First-principles data

With DFT (r2SCAN), we obtain for amorphous W39Si23N38 with one added Be atom (initially placed in the largest voids and relaxed, averaged over sites) (remark: a learned potential made the glass) an on-site magnetic moment of beryllium in its relaxed configuration of 0 μB and a nearest-neighbour distance from Be at its equilibrium position of 1.67 Å.